First-principles data

Within r2SCAN, Sr3CaAu2Zn6 (Pm) is found to have a formation energy of -0.43 eV/atom.